First-principles data

| formula | space group | system | method | remark | result |
|---|---|---|---|---|---|
| α-cristobalite SiO2(101) at a hydroxyl coverage of 4.9 nm⁻² (one OH per silanol Si) | - | reaction O-BCl2* + N2H4 → O-BCl(NHNH2)* + HCl (co-reactant's ligand exchange; following O-H* + BCl3 → O-BCl2* + HCl; the grafted B is bonded to one O of the surface), calculated in a cell of 1.63 square nanometers | rev-vdW-DF2//r²SCAN+rVV10 | r2SCAN+rVV10 missed its lab check on barriers; the saddle covers only part of the step | activation barrier (from the adsorbed state) 0.90 eV; transition-state energy (relative to the separated reactants) -0.78 eV; overall barrier (largest rise from any state to a later one, desorption included) 1.36 eV |
| gas-phase protolysis MoH2(EtCp)2 + HCl → MoH2(EtCp)Cl + EtCpH | - | EtCpH: 1-ethylcyclopentadiene | ωB97M-V//ωB97X-D3(BJ) | this method missed its lab check on activation energies; the saddle lies below the separated products | activation enthalpy at 298 K (from separated reactants, singlet path) 110.4 kJ/mol |
| NiAl | Pm-3m | randomly placed Ga atoms on Al sites, 25.0 per 100 lattice sites, or 50% of the Al sites | r²SCAN on PBEsol geometries | - | density of states at the Fermi level 0.37 states/(eV atom) |
| conversion of adsorbed AlH2 and adsorbed NiCl2 into adsorbed AlH2Cl and adsorbed NiCl on Al-terminated Ni2Al3(10-11) | - | - | optB88-vdW//rev-vdW-DF2 | the same calculation in rev-vdW-DF2 missed its lab check | activation barrier from the separately adsorbed reactants 0.69 eV |
| 4H-silicon carbide | #186 | Al-for-Si substitution paired with a C-on-Si antisite, 4H polytype, charge -1, on the Si site with 4 C at 1.88 to 1.89 Å, atom: C with 3 Si at 1.84 to 1.85 Å and 1 Al at 1.97 Å, 2.0 Å from the defect | r2SCAN | - | Bader charge of C (ground state) -2.79 e; change in the Bader charge of C (from the perfect crystal) -0.06 e |
| formation of OH* and H* from H2O* on the Ru(10-15) slab with EtCp preadsorbed at a surface density of 1.8 nm⁻² | - | 1.69 nm² of surface per periodic cell | harmonic transition-state theory on rev-vdW-DF2 | this method missed its lab check on clean surfaces' barriers | log10 of the forward rate constant in s⁻¹ (200 °C) 7.9; log10 of the forward rate constant in s⁻¹ (300 °C) 8.7; log10 of the forward rate constant in s⁻¹ (400 °C) 9.3; log10 of the backward rate constant in s⁻¹ (300 °C, per site at unit coverages) 0.7 |
| zincite (zinc(II) oxide) | - | N-for-O substitution paired with the Zn vacancy, charge state +1, C1 symmetry | HSE06 at r²SCAN's lattice | the defect's name may not fit its relaxed structure | bond length N-O (at the defect) 1.225 Å |
| reaction Ni(iPr-dad)2* → Ni(iPr-dad)* + iPr-dad* on Ni/Si-terminated NiSi(111) precovered with 3.9 I per nm² | - | 1.54 nm² cell, iPr-dad: 1,4-diisopropyl-1,4-diazabutadiene | r²SCAN+rVV10//rev-vdW-DF2 | the same calculation in rev-vdW-DF2 missed its lab check on clean surfaces' barriers; a lower path may have been missed | activation barrier from the adsorbed reactant 0.69 eV |
| bare cubic TaN(100), distorted | - | surface N atom (bonded to 4 Ta, and to Ta of the adsorbate; 0.4 Å above the adsorbate-free surface's top heavy atom) beside intact adsorbed Ta(NMe2)5, coverage 0.65 per nm² | r²SCAN on r²SCAN+rVV10 geometries | the thin slab distorts; the surface is metastable, as it has a lower form; partly dissociated, with a bond stretched by over 18% | Bader charge of N (ground state) -1.64 e; Bader charge of N (with the core hole, counting its charge) -1.40 e |
| amorphous indium gallium zinc oxide with an atomic ratio of In:Ga:Zn = 2:1:2 | - | O atom (bonded to 1 In, 1 Ga and 1 Zn; 2.83 Å from the defect) at an O vacancy holding one H (charge +1; as H on metal; the missing O was bonded to 1 In, 1 Ga and 1 Zn; nearest metals Ga at 1.9 Å, Zn at 2.2 Å, Zn at 2.7 Å, In at 3.0 Å and Ga at 3.7 Å) | LAK on r²SCAN geometries | such values missed their lab check; a learned potential made the glass | quadrupole coupling C_Q of ¹⁷O 5.12 MHz |
| CH2NCH2 adsorbed on Al/Cu-terminated η2-CuAl(001) (axes b < c < a) | - | - | RPBE//rev-vdW-DF2 | the same calculation in rev-vdW-DF2 missed its lab check | formation energy (against CH4(g), NH3(g) and H2(g)) 2.49 eV |
| AuAl2 | Fm-3m | Y on Al's site | r2SCAN | not checked against measurements; may not be converged with the cell's size | solution energy (against bulk Y and bulk Al) 0.50 eV |